According to PBE+D3(BJ), a sheet of NbBiS2Se2 (space group Pm, #6) (1 layer) has a cleavage energy Ecl of 0.41 J/m2. At the rev-vdW-DF2 level, a sheet of PbSnO2 (space group P4/nmm, #129) (1 layer) shows a cleavage energy Ecl of 0.34 J/m2.